Relaxed structures from a DFT study of the reaction Ni(CH2CHCH2)(Cp)* → Ni(CH2CCH2)(Cp)* + H* on Si-terminated NiSi2(111) precovered with 2.6 N(CH3)2 per nm²

They can include metastable forms and reference structures, such as a clean host or a free molecule. Learned potentials proposed many of the starting structures, and made any amorphous part.

A slab (C6H18N3Ni36Si72), relaxed in rev-vdW-DF2 with the first 54 atoms held:
135
Lattice="11.5344 0 0 -5.7672 9.9891 0 0 0 30" pbc="T T F"
Si 0 2.22 6
Si 3.845 2.22 6
Si 7.69 2.22 6
Si -1.922 5.55 6
Si 1.922 5.55 6
Si 5.767 5.55 6
Si -3.845 8.879 6
Si 0 8.879 6
Si 3.845 8.879 6
Ni 1.922 1.11 6.785
Ni 5.767 1.11 6.785
Ni 9.612 1.11 6.785
Ni 0 4.44 6.785
Ni 3.845 4.44 6.785
Ni 7.69 4.44 6.785
Ni -1.922 7.769 6.785
Ni 1.922 7.769 6.785
Ni 5.767 7.769 6.785
Si 0 0 7.57
Si 3.845 0 7.57
Si 7.69 0 7.57
Si -1.922 3.33 7.57
Si 1.922 3.33 7.57
Si 5.767 3.33 7.57
Si -3.845 6.659 7.57
Si 0 6.659 7.57
Si 3.845 6.659 7.57
Si 1.922 1.11 9.139
Si 5.767 1.11 9.139
Si 9.612 1.11 9.139
Si 0 4.44 9.139
Si 3.845 4.44 9.139
Si 7.69 4.44 9.139
Si -1.922 7.769 9.139
Si 1.922 7.769 9.139
Si 5.767 7.769 9.139
Ni 0 0 9.924
Ni 3.845 0 9.924
Ni 7.69 0 9.924
Ni -1.922 3.33 9.924
Ni 1.922 3.33 9.924
Ni 5.767 3.33 9.924
Ni -3.845 6.659 9.924
Ni 0 6.659 9.924
Ni 3.845 6.659 9.924
Si 0 2.22 10.709
Si 3.845 2.22 10.709
Si 7.69 2.22 10.709
Si -1.922 5.55 10.709
Si 1.922 5.55 10.709
Si 5.767 5.55 10.709
Si -3.845 8.879 10.709
Si 0 8.879 10.709
Si 3.845 8.879 10.709
Si -1.893 3.314 12.275
Si 1.953 3.312 12.277
Si 5.796 3.312 12.277
Si -3.817 6.639 12.283
Si 0.027 6.641 12.28
Si 3.875 6.641 12.286
Si -5.736 9.966 12.278
Si -1.895 9.97 12.28
Si 1.954 9.968 12.274
Ni 0.031 2.198 13.048
Ni 1.952 5.529 13.05
Ni 3.878 2.201 13.054
Ni 7.721 2.2 13.051
Ni -1.893 5.53 13.057
Ni 5.8 5.524 13.053
Ni -3.814 8.857 13.054
Ni 0.032 8.862 13.052
Ni 3.88 8.863 13.053
Si 0.032 4.419 13.849
Si 1.96 7.75 13.85
Si 1.96 1.085 13.854
Si 5.795 1.088 13.852
Si 9.645 1.085 13.854
Si 3.875 4.423 13.856
Si 7.723 4.423 13.855
Si 5.8 7.742 13.86
Si -1.89 7.752 13.855
Si 0.054 2.175 15.427
Si 7.74 2.191 15.43
Si 3.902 2.186 15.464
Si -1.871 5.53 15.466
Si 1.97 5.525 15.454
Si 5.816 5.515 15.485
Si -3.794 8.838 15.488
Si 3.899 8.84 15.467
Si 0.053 8.852 15.46
Ni 1.976 1.078 16.144
Ni 5.826 1.086 16.13
Ni 0.049 4.397 16.143
Ni 3.892 4.411 16.145
Ni 7.747 4.41 16.142
Ni -1.858 7.743 16.121
Ni 1.979 7.739 16.125
Ni 5.813 7.734 16.134
Ni 9.663 1.077 16.154
Si -1.878 3.29 16.852
Si 1.968 3.302 16.861
Si 5.821 3.301 16.91
Si 0.048 6.639 16.905
Si -5.708 9.942 16.904
Si 1.959 9.952 16.884
Si -3.826 6.635 17.014
Si 3.899 6.598 17.023
Si -1.899 9.951 17.009
N 3.977 0.019 18.753
H -2.283 5.072 18.797
N -3.717 6.621 18.75
N 3.833 6.666 18.762
H 3.957 8.775 18.805
H -0.327 8.489 18.856
H 2.507 1.499 19.062
H 3.803 4.587 19.088
H 6.37 8.114 19.058
C -2.678 5.875 19.436
C 3.63 7.936 19.437
C -0.682 9.357 19.433
H 5.943 0.058 19.577
C 3.4 1.09 19.552
C 3.614 5.521 19.632
C 7.151 7.58 19.614
H 4.125 1.916 19.712
H -1.831 6.526 19.73
H 2.564 8.1 19.695
H 2.575 5.497 20.017
H -3.666 8.327 20.007
H -3.089 5.407 20.35
H 4.218 7.968 20.372
H -1.006 9.001 20.427
H 3.109 0.702 20.544
H 4.297 5.567 20.5
H 6.684 7.06 20.471
